First-principles data

ZrV4Mo (F-43m), Ta substituting for V, 1 in 16
functional: SG4
N(E) within ~0.4 eV of E$_{F}$: 1.258 states/eV per atom

rhombohedral Tl$_{2}$MnSnCl$_{6}$(11$\bar{2}$0) (R$\bar{3}$), 3.7 Å thick
functional: r2SCAN+rVV10
remark: not the ground state
net magnetization: 0.50 Bohr magnetons per atom

rhombohedral Hf$_{2}$CSe(11$\bar{2}$0) (R3m), 10.1 Å thick
functional: r2SCAN+SOC
N(E) within ~0.2 eV of E$_{F}$: 0.320 states/eV per atom

orthorhombic Zr$_{3}$Ni$_{4}$Si$_{4}$ (Immm), neutral $\mathrm{V_{Zr}}$ (12-fold site), 33-atom supercell, referenced to the pure elements
functional: r2SCAN meta-GGA
formation energy: 4.41 eV

tetragonal TiTaMo$_{2}$(110) (P4mm), 4.4 Å thick
functional: DFT (PBEsol)
work function φ: 4.56 eV

tetragonal YFe$_{4}$Ge$_{2}$(100) (P4$_{2}$/mnm), 3.6 Å thick
functional: HSE06 hybrid DFT
remark: doubtful
work function φ: 4.32 eV

tetragonal Ta$_{2}$NbRu$_{2}$Cu(110) (P4mm), 4.3 Å thick
functional: DFT (PBEsol)
N(E) within ~0.2 eV of E$_{F}$: 1.026 states/eV per atom

monoclinic In$_{3}$GaSeS$_{3}$ (Pm), $\mathrm{Si_{In}}$ (next to 1 In and 3 S), on 1 of 12 sublattice sites
functional: DFT (PBEsol)
remark: doubtful: it relaxed to a cell whose proportions differ from the given one's by over 8%
theoretical maximum bandgap in the neighbourhood of the Fermi energy: 0.474 eV
theoretical electronic gap between occupied and empty levels: 0.000 eV

Ni2SeS3, sheet
functional: DFT (PBEsol)
conduction band minimum below the vacuum level: 5.09 eV

hexagonal LaCu$_{2}$Ga$_{3}$ (P6/mmm), $\mathrm{Hg_{Ga}}$, on 1 of 18 sublattice sites
functional: PET-MAD-S 1.6 (machine-learned potential)
ΔE$_{sub}$: 0.65 eV

tetragonal BaIrGe$_{3}$ (I4mm), $\mathrm{Ga_{Ge}}$ (4-fold site), on 1 of 15 sublattice sites
functional: HSE06 hybrid DFT
N(E) within ~0.4 eV of E$_{F}$: 0.363 states/eV per atom

monoclinic Sr$_{2}$InSn(100) (P2$_{1}$/m), 18.7 Å thick
functional: sX-LDA
theoretical band gap: 0.00 eV

KAgZrF6 (P312), neutral Ag interstitial, 27-atom cell
functional: DD-RSH-CAM
theoretical maximum bandgap in the neighbourhood of the Fermi energy: 4.652 eV
theoretical electronic gap between occupied and empty levels: 3.451 eV
cell spin magnetic moment: 1 μB
maximum atom-resolved spin moment: 0.147 μB

orthorhombic Co$_{2}$PtCu$_{5}$ (Cmmm)
functional: HSE06 hybrid DFT
remark: doubtful: the cells may be in different spin or electronic states, so their differences needn't come from the stated change
N(E) within ~0.4 eV of E$_{F}$: 0.241 states/eV per atom
DOS spin polarization near E$_{F}$: -14.59 %
maximum atom-resolved spin moment: 2.368 μB

RbTlC2O6 (R-3), neutral He interstitial, 40-atom cell, from the pure elements
functional: DFT (PBEsol)
formation energy: 0.15 eV

rhombohedral Sc$_{4}$RuInGa$_{2}$ (R$\bar{3}$m), neutral $\mathrm{V_{Ru}}$, 32-atom supercell, referenced to the pure elements
functional: SCAN+rVV10
remark: doubtful: it includes the strain energy of another functional's geometry
formation energy: 1.62 eV

PuAl3 (R-3m), In substituting for Al (site 1 of 2), 11.1% In
functional: HSE06 hybrid DFT
remark: not the ground state
N(E) within ~0.4 eV of E$_{F}$: 0.321 states/eV per atom
DOS spin polarization near E$_{F}$: -3.29 %
cell spin magnetic moment: 15.38 μB
maximum atom-resolved spin moment: 4.779 μB

tetragonal Fe$_{4}$Co$_{3}$PtNi$_{2}$(110) (P4mm), 6.0 Å thick
functional: MACE-MPA-0 (machine-learned potential)
E$_{surf}$: 2.08 J m⁻²

hexagonal RbLuO$_{2}$ (P6$_{3}$/mmc)
functional: vdW-DF-C09
remark: doubtful: it includes the strain energy of another functional's geometry
formation enthalpy: -3.04 eV atom⁻¹

monoclinic Ba$_{4}$GeTeBr$_{2}$ (P2/m)
functional: r2SCAN meta-GGA
cell volume per atom: 41.3 Å^3/atom

cubic Hf$_{3}$Si(111) (Pm$\bar{3}$m), 7.3 Å thick
functional: HSE06 hybrid DFT
theoretical band gap: 0.00 eV

hexagonal VNi$_{6}$Ge$_{6}$(10$\bar{1}$1) (P6/mmm), 11.3 Å thick
functional: DFT (PBEsol)
work function φ: 4.85 eV

NbSe5, sheet
functional: r2SCAN meta-GGA
N(E) within ~0.4 eV of E$_{F}$: 0.325 states/eV per atom

monoclinic Sr$_{3}$Au$_{2}$Sn$_{2}$ (C2/m)
functional: PET-OMat-S (machine-learned potential)
B$_{0}$: 38 GPa

tetragonal VCoPtPd (I$\bar{4}$m2), $\mathrm{Rh_{Co}}$, on 1 of 8 sublattice sites
functional: BEEF-vdW
remark: doubtful
N(E) within ~0.4 eV of E$_{F}$: 1.029 states/eV per atom
DOS spin polarization near E$_{F}$: -44.73 %
cell spin magnetic moment: 3.327 μB
maximum atom-resolved spin moment: 1.425 μB

orthorhombic Ca$_{2}$Ni$_{2}$GaC(100) (Immm), 8.0 Å thick
functional: HSE06 hybrid DFT
theoretical band gap: 0.00 eV

trigonal TaW$_{2}$N$_{3}$ (P3m1), neutral $\mathrm{V_{W}}$ (site 1 of 4), 48-atom supercell, referenced to the pure elements
functional: DFT (PBEsol)
formation energy: 0.83 eV

trigonal vanadium trichloride (P$\bar{3}$1m)
functional: B3LYP
theoretical electronic gap between occupied and empty levels: 2.714 eV
maximum atom-resolved spin moment: 1.815 μB

Tl2HgSnTe4 (I-42m), (100) surface, 4.2 Å film
functional: optB88-vdW
conduction band minimum below the vacuum level: 4.60 eV

CdZn2SeTe2 (I-4m2)
functional: DFT (PBEsol)
wavenumber of the lowest-lying optical phonon at the Brillouin zone centre (negative if imaginary): 38.39 cm⁻¹

LiIrPb2O6 (R3), neutral Li interstitial, 30-atom cell
functional: HSE06 hybrid DFT
N(E) within ~0.4 eV of E$_{F}$: 0.268 states/eV per atom

RuCo2PtAl4 (R-3m), neutral Ru-on-Pt antisite, 32-atom cell, from the pure elements
functional: MACE-MPA-0 (machine-learned potential)
formation energy: 0.37 eV